First-principles data

When BiInSe2 [R-3m] is calculated with r2SCAN+rVV10, the net magnetic moment μ is 0.00 μB per atom. When ordered CrBr1.5Cl1.5 [R32] is calculated with r2SCAN+U, the calculated Eg^dir is 1.66 eV and the calculated band gap in the presence of spin-orbit coupling is 1.49 eV. When O5VZn3 [P2_1] is calculated with r2SCAN+U, the theoretical density is 4.59 g/cc and the energy relative to competing phases is 69 meV per atom. When Ir3Pt2P2 [C2/c] is calculated with r2SCAN+rVV10, the net magnetic moment μ is 0.00 μB per atom. When C3Co5Sn2Ti5 [I4/mmm] is calculated with r²SCAN (remark: the magnetic order is undecided), the maximum local moment m_max is 1.28 μB, the saturation magnetic polarisation Js is 0.00 T, the magnitude of the spin polarisation P at the Fermi energy is 0.00 % and the FM stabilisation energy against the most favourable competing order is -18 meV per magnetic atom. When FeO3 [Pm-3m] is calculated with r²SCAN, the maximum local moment m_max is 2.08 μB, the saturation magnetic polarisation Js is 1.12 T, the magnitude of the spin polarisation P at the Fermi energy is 57 % and the FM stabilisation energy against the most favourable competing order is 78 meV per magnetic atom. We ran r²SCAN on the (041) surface of ThCo3 [Cmcm] and found that its surface energy σ is 1.52 J/m2. When FeSeF7 [C2/c] is calculated with r2SCAN+U+rVV10, the mean atomic volume is 14.5 Å³ per atom. We ran r2SCAN linear response, Monte Carlo on T′-CuNd2O4 [I4/mmm] and found that its antiferromagnetic ordering temperature T_N from linear-response exchange parameters is 141 K. Measurements on it find a Néel temperature of 280 K (approximate). We ran r2SCAN+U on MnO4Sb [I4_1md] (remark: the magnetic order is undecided) and found that its net magnetic moment μ is 0.67 μB per atom. We ran r²SCAN on the (110) surface plane of ordered Sn0.5Ge0.5 [P2_1/m] and found that its work function is 4.50 eV. We ran r2SCAN+rVV10 on MnNH [P4/nmm] and found that its K0 is 44 GPa. When As3Pd5 [P3_121] is calculated with r2SCAN+rVV10, the net magnetic moment μ is 0.00 μB per atom. When ClMnO [P2_1/m] is calculated with r2SCAN+rVV10, the modulus of elasticity in shear is 25 GPa and the Young's modulus E is 61 GPa. When B2CoMn [Pmc2_1] is calculated with r²SCAN, the E_form is -0.31 eV/atom. When As2Mn2Mo [Cm] is calculated with r2SCAN+rVV10, the net magnetic moment μ is 0.68 μB per atom. We ran r²SCAN on the (01-18) surface of Ti2W2C3 [R-3m] and found that its work function is 4.20 eV. When Bi2CsO6V [Pca2_1] is calculated with G0W0@r2SCAN (with r2SCAN's spin-orbit coupling added), the calculated Eg^dir (G0W0+SOC) is 4.06 eV and the calculated G₀W₀+SOC gap difference Eg(direct) − Eg(fundamental) is 0.00 eV. We ran r²SCAN on AlCNSi [Pna2_1] and found that its K0 is 215 GPa. We ran r²SCAN on AlO6TaTi [Pnc2] and found that its mean atomic volume is 10.1 Å³ per atom. We ran r²SCAN on the (210) surface plane of AlFe [P2_1/m] and found that its surface energy σ is 1.78 J/m2. We ran r2SCAN+U on Na2Co(CO3)2 [R-3] and found that its maximum local moment m_max is 2.64 μB, its saturation magnetic polarisation Js is 0.00 T and its FM stabilisation energy against the most favourable competing order is -5 meV per magnetic atom. When ordered Cs1.5Rb0.5PbSn [C2] is calculated with r2SCAN+rVV10, the net magnetic moment μ is 0.00 μB per atom. We ran r2SCAN+rVV10 on Al5BiP4 [Cc] and found that its calculated band gap is 1.83 eV.